Calculated properties

Compound; Symmetry; Case; Method; Result
CaNi2As2; I4/mmm; -; PBE; electronic density of states near the Fermi level (within about 0.2 eV) 0.517 states/eV per atom
Ti2CoCuSb2; R3m; (11-20) surface, 4.2 Å film; r2SCAN; electronic density of states near the Fermi level (within about 0.2 eV) 1.448 states/eV per atom
Nb2TaHfN4; P3m1; (11-20) slab, 4.5 Å thick film; PBE; electronic density of states near the Fermi level (within about 0.2 eV) 0.714 states/eV per atom
NiTeSe; P3m1; (11-20) surface, 5.6 Å film; PBEsol; electronic density of states near the Fermi level (within about 0.2 eV) 0.697 states/eV per atom
Pd3B; Pnma; (001) slab, 7.2 Å thick film; r2SCAN+rVV10; electronic density of states near the Fermi level (within about 0.2 eV) 0.314 states/eV per atom
Al3CoRhRu; Amm2; (010) slab, 8.3 Å thick film; LDA; electronic density of states near the Fermi level (within about 0.2 eV) 0.735 states/eV per atom
Fe2Mn; P-3m1; -; PBEsol; "electronic density of states near the Fermi level (within about 0.2 eV) 1.285 states/eV per atom; mean magnitude of the group velocity on the Fermi surface 2.660 10⁵ m/s; DOS spin polarization near EF 53.37 %; maximum atom-resolved spin moment 2.065 Bohr magnetons"
TiWV2; Fm-3m; (110) slab, 8.7 Å thick film; PBE; electronic density of states near the Fermi level (within about 0.2 eV) 1.597 states/eV per atom